At the r2SCAN level, tetragonal ZrGeSb (space group P4/nmm) shows a u_rms of Zr along c at 298 K of 0.062 Å, a u_rms,⊥c(Zr, 298 K) of 0.062 Å, a u_rms of Ge along c at 298 K of 0.072 Å, a u_rms,⊥c(Ge, 298 K) of 0.075 Å, a u_rms of Sb along c at 298 K of 0.082 Å and a u_rms,⊥c(Sb, 298 K) of 0.068 Å. According to r2SCAN, ScTaO4 (space group P21/c) has a Sc rms displacement from equilibrium along a, ⟨u_a²⟩^(1/2), at 298 K of 0.070 Å, a root-mean-square displacement of scandium atoms along b at 298 K of 0.075 Å, a u_rms of Sc along c at 298 K of 0.069 Å, a Ta rms displacement from equilibrium along a, ⟨u_a²⟩^(1/2), at 298 K of 0.059 Å, a root-mean-square displacement of tantalum atoms along b at 298 K of 0.064 Å and a u_rms of Ta along c at 298 K of 0.064 Å. According to r2SCAN, tetragonal CsRb₂SiF₇ (space group P4/mbm) has a u_rms of F along c at 298 K of 0.144 Å and a u_rms,⊥c(F, 298 K) of 0.156 Å. At the r2SCAN+rVV10 level, hexagonal WMoTe₂Se₂ (space group P6̄m2) shows a u_rms of Se along c at 298 K of 0.073 Å and a u_rms,⊥c(Se, 298 K) of 0.078 Å. According to r2SCAN+U, trigonal MnRhTeO₆ (space group P3̄1c) has a u_rms of Mn along c at 298 K of 0.078 Å, a u_rms,⊥c(Mn, 298 K) of 0.073 Å, a u_rms of Rh along c at 298 K of 0.069 Å, a u_rms,⊥c(Rh, 298 K) of 0.056 Å, a u_rms of Te along c at 298 K of 0.067 Å and a u_rms,⊥c(Te, 298 K) of 0.057 Å. According to r2SCAN+U, tetragonal Fr₂SrV₄O₁₂ (space group P4/mmm) has a u_rms of Fr along c at 298 K of 0.117 Å, a u_rms,⊥c(Fr, 298 K) of 0.124 Å, a u_rms of Sr along c at 298 K of 0.101 Å, a u_rms,⊥c(Sr, 298 K) of 0.094 Å, a u_rms of V along c at 298 K of 0.096 Å and a u_rms,⊥c(V, 298 K) of 0.086 Å. At the r2SCAN+rVV10 level, Ag2HgSnS4 (space group I-42m) shows a u_rms of S along c at 298 K of 0.151 Å and a u_rms,⊥c(S, 298 K) of 0.159 Å. According to r2SCAN+rVV10, AgBi2Se3Cl (space group P21/m) has a Se rms displacement from equilibrium along a, ⟨u_a²⟩^(1/2), at 298 K of 0.114 Å, a root-mean-square displacement of selenium atoms along b at 298 K of 0.104 Å, a u_rms of Se along c at 298 K of 0.108 Å, a Cl rms displacement from equilibrium along a, ⟨u_a²⟩^(1/2), at 298 K of 0.141 Å, a root-mean-square displacement of chlorine atoms along b at 298 K of 0.133 Å and a u_rms of Cl along c at 298 K of 0.139 Å. According to r2SCAN, inverse spinel magnesium gallate (space group P4₁22) has a u_rms of Mg along c at 298 K of 0.066 Å, a u_rms,⊥c(Mg, 298 K) of 0.065 Å, a u_rms of Ga along c at 298 K of 0.058 Å, a u_rms,⊥c(Ga, 298 K) of 0.058 Å, a u_rms of O along c at 298 K of 0.065 Å and a u_rms,⊥c(O, 298 K) of 0.065 Å. According to r2SCAN, monoclinic Gd₂Si₂O₇ (gadolinium pyrosilicate) (space group C2/m) has an O rms displacement from equilibrium along a, ⟨u_a²⟩^(1/2), at 298 K of 0.089 Å, a root-mean-square displacement of oxygen atoms along b at 298 K of 0.106 Å and a u_rms of O along c at 298 K of 0.094 Å. At the r2SCAN+rVV10 level, monoclinic BiS₂ (bismuth disulfide) (space group C2/m) shows a Bi rms displacement from equilibrium along a, ⟨u_a²⟩^(1/2), at 298 K of 0.118 Å, a root-mean-square displacement of bismuth atoms along b at 298 K of 0.120 Å, a u_rms of Bi along c at 298 K of 0.122 Å, a S rms displacement from equilibrium along a, ⟨u_a²⟩^(1/2), at 298 K of 0.102 Å, a root-mean-square displacement of sulfur atoms along b at 298 K of 0.115 Å and a u_rms of S along c at 298 K of 0.109 Å. According to r2SCAN+rVV10, CsAgTeS3 (space group P21/c) has a Te rms displacement from equilibrium along a, ⟨u_a²⟩^(1/2), at 298 K of 0.133 Å, a root-mean-square displacement of tellurium atoms along b at 298 K of 0.115 Å, a u_rms of Te along c at 298 K of 0.124 Å, a S rms displacement from equilibrium along a, ⟨u_a²⟩^(1/2), at 298 K of 0.150 Å, a root-mean-square displacement of sulfur atoms along b at 298 K of 0.127 Å and a u_rms of S along c at 298 K of 0.137 Å. At the r2SCAN+U level, monoclinic Mg₂Ta₂VO₈ (space group C2/c) shows a Mg rms displacement from equilibrium along a, ⟨u_a²⟩^(1/2), at 298 K of 0.087 Å, a root-mean-square displacement of magnesium atoms along b at 298 K of 0.071 Å, a u_rms of Mg along c at 298 K of 0.070 Å, a Ta rms displacement from equilibrium along a, ⟨u_a²⟩^(1/2), at 298 K of 0.061 Å, a root-mean-square displacement of tantalum atoms along b at 298 K of 0.061 Å and a u_rms of Ta along c at 298 K of 0.058 Å. According to r2SCAN, tetragonal Sr₂CuO₂Cl₂ (strontium copper oxychloride) (space group I4/mmm) has a u_rms of Sr along c at 298 K of 0.096 Å, a u_rms,⊥c(Sr, 298 K) of 0.080 Å, a u_rms of Cu along c at 298 K of 0.092 Å, a u_rms,⊥c(Cu, 298 K) of 0.064 Å, a u_rms of O along c at 298 K of 0.108 Å and a u_rms,⊥c(O, 298 K) of 0.078 Å. According to r2SCAN+U, rhombohedral ScIn₂CrO₆ (space group R3) has a u_rms of O along c at 298 K of 0.076 Å and a u_rms,⊥c(O, 298 K) of 0.069 Å. According to r2SCAN+U, orthorhombic CrWO₄ (space group Cmmm) has an O rms displacement from equilibrium along a, ⟨u_a²⟩^(1/2), at 298 K of 0.069 Å, a root-mean-square displacement of oxygen atoms along b at 298 K of 0.069 Å and a u_rms of O along c at 298 K of 0.062 Å. At the r2SCAN level, rhombohedral MgIn₂HfO₆ (space group R3) shows a u_rms of O along c at 298 K of 0.079 Å and a u_rms,⊥c(O, 298 K) of 0.072 Å. At the r2SCAN level, tetragonal MgGa₂SiAs₄ (space group I4̄2m) shows a u_rms of As along c at 298 K of 0.091 Å and a u_rms,⊥c(As, 298 K) of 0.088 Å. At the r2SCAN level, monoclinic Ti₃Nb₂C₄ (space group C2/m) shows a C rms displacement from equilibrium along a, ⟨u_a²⟩^(1/2), at 298 K of 0.060 Å, a root-mean-square displacement of carbon atoms along b at 298 K of 0.058 Å and a u_rms of C along c at 298 K of 0.060 Å. At the r2SCAN+rVV10 level, rhombohedral BaCaTe₂ (space group R3̄m) shows a u_rms of Ba along c at 298 K of 0.113 Å, a u_rms,⊥c(Ba, 298 K) of 0.109 Å, a u_rms of Ca along c at 298 K of 0.111 Å, a u_rms,⊥c(Ca, 298 K) of 0.117 Å, a u_rms of Te along c at 298 K of 0.107 Å and a u_rms,⊥c(Te, 298 K) of 0.108 Å. According to r2SCAN+rVV10, tetragonal Tl₂TeI₂Cl₄ (space group I4/m) has a u_rms of Cl along c at 298 K of 0.182 Å and a u_rms,⊥c(Cl, 298 K) of 0.197 Å. According to r2SCAN+rVV10, HfTiS6 (space group Pm) has a S rms displacement from equilibrium along a, ⟨u_a²⟩^(1/2), at 298 K of 0.094 Å, a root-mean-square displacement of sulfur atoms along b at 298 K of 0.099 Å and a u_rms of S along c at 298 K of 0.100 Å. At the r2SCAN level, hexagonal La₃ZnAlS₇ (space group P6₃) shows a u_rms of La along c at 298 K of 0.101 Å, a u_rms,⊥c(La, 298 K) of 0.088 Å, a u_rms of Zn along c at 298 K of 0.149 Å, a u_rms,⊥c(Zn, 298 K) of 0.096 Å, a u_rms of Al along c at 298 K of 0.083 Å and a u_rms,⊥c(Al, 298 K) of 0.095 Å. At the r2SCAN level, monoclinic ThB₄O₈ (space group C2/c) shows an O rms displacement from equilibrium along a, ⟨u_a²⟩^(1/2), at 298 K of 0.066 Å, a root-mean-square displacement of oxygen atoms along b at 298 K of 0.066 Å and a u_rms of O along c at 298 K of 0.066 Å. According to r2SCAN, Ca3GaN3 (space group Cmcm) has a Ca rms displacement from equilibrium along a, ⟨u_a²⟩^(1/2), at 298 K of 0.083 Å, a root-mean-square displacement of calcium atoms along b at 298 K of 0.087 Å, a u_rms of Ca along c at 298 K of 0.079 Å, a Ga rms displacement from equilibrium along a, ⟨u_a²⟩^(1/2), at 298 K of 0.075 Å, a root-mean-square displacement of gallium atoms along b at 298 K of 0.073 Å and a u_rms of Ga along c at 298 K of 0.074 Å. According to r2SCAN+rVV10, ScCl3 (space group R-3) has a u_rms of Sc along c at 298 K of 0.147 Å, a u_rms,⊥c(Sc, 298 K) of 0.139 Å, a u_rms of Cl along c at 298 K of 0.150 Å and a u_rms,⊥c(Cl, 298 K) of 0.161 Å. According to r2SCAN, tetragonal Ba₃Sc₂O₅Te (space group P4/mmm) has a u_rms of Ba along c at 298 K of 0.095 Å, a u_rms,⊥c(Ba, 298 K) of 0.086 Å, a u_rms of Sc along c at 298 K of 0.074 Å, a u_rms,⊥c(Sc, 298 K) of 0.069 Å, a u_rms of O along c at 298 K of 0.107 Å and a u_rms,⊥c(O, 298 K) of 0.091 Å. According to r2SCAN, monoclinic KSnPS₄ (space group P2₁/c) has a K rms displacement from equilibrium along a, ⟨u_a²⟩^(1/2), at 298 K of 0.219 Å, a root-mean-square displacement of potassium atoms along b at 298 K of 0.238 Å, a u_rms of K along c at 298 K of 0.190 Å, a Sn rms displacement from equilibrium along a, ⟨u_a²⟩^(1/2), at 298 K of 0.158 Å, a root-mean-square displacement of tin atoms along b at 298 K of 0.143 Å and a u_rms of Sn along c at 298 K of 0.161 Å. According to r2SCAN+U, K4MnMo4O15 (space group P-3) has a u_rms of O along c at 298 K of 0.127 Å and a u_rms,⊥c(O, 298 K) of 0.126 Å. At the r2SCAN+rVV10 level, tetragonal YAgTe₂ (space group P4̄2₁m) shows a u_rms of Ag along c at 298 K of 0.165 Å, a u_rms,⊥c(Ag, 298 K) of 0.158 Å, a u_rms of Y along c at 298 K of 0.108 Å, a u_rms,⊥c(Y, 298 K) of 0.108 Å, a u_rms of Te along c at 298 K of 0.110 Å and a u_rms,⊥c(Te, 298 K) of 0.110 Å. At the r2SCAN level, tetragonal Tm₂Cu₂In (space group P4/mbm) shows a u_rms of Tm along c at 298 K of 0.085 Å, a u_rms,⊥c(Tm, 298 K) of 0.092 Å, a u_rms of Cu along c at 298 K of 0.108 Å, a u_rms,⊥c(Cu, 298 K) of 0.093 Å, a u_rms of In along c at 298 K of 0.117 Å and a u_rms,⊥c(In, 298 K) of 0.088 Å. At the r2SCAN level, Sr2CaBN3 (space group P4/mmm) shows a u_rms of Sr along c at 298 K of 0.088 Å, a u_rms,⊥c(Sr, 298 K) of 0.086 Å, a u_rms of Ca along c at 298 K of 0.131 Å, a u_rms,⊥c(Ca, 298 K) of 0.107 Å, a u_rms of B along c at 298 K of 0.153 Å and a u_rms,⊥c(B, 298 K) of 0.082 Å.